First-principles data

At the PET-OMat-S (machine-learned potential) level, wurtzite Si<sub>0.5</sub>Ge<sub>0.5</sub> (+2.4% (10-10) biaxial strain, out-of-plane dimension fixed) shows an E<sub>strain</sub> of 13.45 meV atom⁻¹ and a mean in-plane stress σ<sub>∥</sub> (positive = tensile) of 3.894 GPa.